{"formula": "MnGe", "sg": "P213", "case": "+1.5% uniaxial strain along [001]", "xc": "MACE-MPA-0 (machine-learned potential)", "elastic strain energy [meV atom⁻¹]": 1.833, "uniaxial stress σ (positive in tension) [GPa]": 2.882}
{"formula": "ordered AlGaS₀.₅Se₂.₅", "sg": "Cm", "xc": "HSE06+D3(BJ)", "calculated bandgap energy [eV]": 1.35}
{"formula": "Pt₂Co₉Fe", "sg": "P3m1", "case": "(112̄0)-plane biaxial strain: +3%, cell clamped out of plane", "xc": "MACE-MPA-0 (machine-learned potential)", "elastic strain energy [meV atom⁻¹]": 29.05, "average in-plane normal stress (+ tensile, − compressive) [GPa]": 11.99}
{"formula": "In₂AuPd₂Co", "sg": "P4̄m2", "xc": "HSE06", "net magnetic moment μ [μ_B/atom]": 0.34}
{"formula": "OsMn₅", "sg": "Amm2", "xc": "TM", "calculated bandgap energy [eV]": 0.00}
{"formula": "Ca4BiSe2Cl", "sg": "I4/mmm", "xc": "HSE06", "calculated lowest direct bandgap [eV]": 1.965, "modulus of rigidity (Hill average) [GPa]": 26.89, "VRH Young's modulus [GPa]": 66.07, "elastic stiffness coefficient c11 [GPa]": 94.60, "elastic stiffness coefficient c12 [GPa]": 16.63, "elastic stiffness coefficient c13 [GPa]": 17.02}
{"formula": "Rh₂CaO₆", "sg": "P3̄1m", "xc": "r2SCAN", "remark": "doubtful: the average over energy may be far from the value at the Fermi level itself, and can even change the other way", "D(E) averaged from about 0.2 eV below to about 0.2 eV above E_F [states/eV per atom]": 0.467}
{"formula": "RuKO₃", "sg": "P2₁/m", "xc": "r2SCAN", "D(E) averaged from about 0.2 eV below to about 0.2 eV above E_F [states/eV per atom]": 0.309, "largest single-site spin moment (m_max) [μB]": 0.633}
{"formula": "Zr₂WHfC₄", "sg": "R3̄m", "xc": "PBEsol", "formation energy per atom [eV/atom]": -0.73}
{"formula": "XeC₂O₄F₂", "sg": "C2/m", "case": "under an applied pressure of 1.5 GPa", "xc": "rVV10", "remark": "doubtful", "harmonic average of the effective mass of holes over crystal directions [m₀]": 3.468}
{"formula": "PtRh₅TaTi", "sg": "Pmm2", "xc": "r2SCAN", "calculated bandgap energy [eV]": 0.00}
{"formula": "YCoZn4", "sg": "F-43m", "case": "at 10 GPa", "xc": "HSE06", "remark": "doubtful: the gap is so narrow that the bands may be crossed or inverted", "calculated lowest direct bandgap [eV]": 0.620}
{"formula": "ScKTe₂", "sg": "R3̄m", "xc": "LDA", "harmonic average of the effective mass of holes over crystal directions [m₀]": 0.245, "modulus of rigidity (Hill average) [GPa]": 22.76, "VRH Young's modulus [GPa]": 56.88, "elastic stiffness coefficient c11 [GPa]": 71.36, "elastic stiffness coefficient c12 [GPa]": 20.31}
{"formula": "SnLiCl₃", "sg": "Pm", "xc": "SOGGA", "remark": "without LO-TO splitting", "highest phonon wavenumber at q = 0 (without LO–TO splitting) [cm-1]": 358}
{"formula": "Au₂Mo", "sg": "Immm", "xc": "HSE06", "remark": "doubtful: it includes the strain energy of another functional's geometry", "formation energy per atom [eV/atom]": 0.47}
{"formula": "HfCs₂F₄Cl₂", "sg": "C2/m", "xc": "HSE06", "calculated bandgap energy [eV]": 6.94}
{"formula": "Al₂CuNiCo", "sg": "P3m1", "case": "under an applied pressure of 6 GPa", "xc": "r2SCAN", "ΔV/V [%]": -3.617}
{"formula": "Zr₃Si₄C₇", "sg": "R3m", "xc": "SOGGA", "harmonic average of the effective mass of holes over crystal directions [m₀]": 1.652}
{"formula": "Sc4PtCo2Ga", "sg": "R-3m", "xc": "r2SCAN+rVV10", "net magnetic moment μ [μ_B/atom]": 0.20}
{"formula": "GaPt₆Nb", "sg": "P4/mmm", "xc": "r2SCAN", "formation energy per atom [eV/atom]": -0.61}
{"formula": "In₅FeZr₆", "sg": "Immm", "xc": "PBEsol", "ρ_calc [g cm⁻³]": 7.995, "average distance from each atom to its closest neighbor [Å]": 2.955, "unit cell dimension a [Å]": 4.346, "lattice constant b [Å]": 8.488, "unit cell dimension c [Å]": 13.26, "In-site bond length averaged over the 14 nearest neighbours [Å]": 3.250}
{"formula": "A15 SnV₃", "case": "-3.6% uniaxial deformation along [111], cell otherwise fixed", "xc": "r2SCAN+SOC", "D(E) averaged from about 0.2 eV below to about 0.2 eV above E_F [states/eV per atom]": 1.337, "elastic strain energy [meV atom⁻¹]": 12.61, "uniaxial stress σ (positive in tension) [GPa]": -7.851}
{"formula": "Pd₉CoFe₂", "sg": "P4/mmm", "xc": "r2SCAN", "D(E) averaged from about 0.4 eV below to about 0.4 eV above E_F [states/eV per atom]": 0.698, "spin polarization near the Fermi level [%]": -49.47, "largest single-site spin moment (m_max) [μB]": 3.638}
{"formula": "ordered GaP₀.₄As₀.₄Sb₀.₂", "sg": "C2", "xc": "PBEsol+D3(BJ)", "calculated lowest direct bandgap [eV]": 0.947}
{"formula": "C₆H₉N₃S₂", "sg": "P2₁", "case": "+2.4% isotropic strain within the (001) plane", "xc": "r2SCAN+D3(BJ)", "calculated bandgap energy [eV]": 2.28}
{"formula": "BiCr₂Te₆", "sg": "P3̄1m", "xc": "PBEsol", "D(E) averaged from about 0.2 eV below to about 0.2 eV above E_F [states/eV per atom]": 0.539, "spin polarization near the Fermi level [%]": -4.22, "largest single-site spin moment (m_max) [μB]": 2.622}
{"formula": "C15 NbCo2", "sg": "Fd-3m", "xc": "PBEsol", "remark": "doubtful: the average over energy may be far from the value at the Fermi level itself, and can even change the other way", "D(E) averaged from about 0.2 eV below to about 0.2 eV above E_F [states/eV per atom]": 1.555}
{"formula": "CuCo₆Ti₅", "sg": "Immm", "xc": "PBEsol", "compression modulus [GPa]": 200}
{"formula": "ordered SrCaMg₀.₅Cd₀.₅P₂", "sg": "Cm", "case": "+1% strain applied along the [100] axis", "xc": "r2SCAN", "unit cell dimension a [Å]": 16.86, "lattice constant b [Å]": 4.265, "unit cell dimension c [Å]": 6.974, "ρ_calc [g cm⁻³]": 3.416, "average distance from each atom to its closest neighbor [Å]": 2.753, "shortest Sr nearest-neighbour distance [Å]": 3.057}
{"formula": "Au6InSb", "sg": "I4/mmm", "xc": "HISS", "average volume per atom [Å³/atom]": 19.0}
{"formula": "Pt₃MoTe₈", "sg": "C2/m", "xc": "r2SCAN+rVV10", "ρ_calc [g cm⁻³]": 9.202, "average distance from each atom to its closest neighbor [Å]": 2.700, "unit cell dimension a [Å]": 23.23, "lattice constant b [Å]": 3.931, "unit cell dimension c [Å]": 7.024, "angle between the a and c axes of the conventional cell [degrees]": 106.7}
{"formula": "NbAl₂BaO₆", "sg": "I4̄2m", "case": "under an applied pressure of 2 GPa", "xc": "CHGNet 0.3.0 (machine-learned potential)", "average volume per atom [Å³/atom]": 11.0}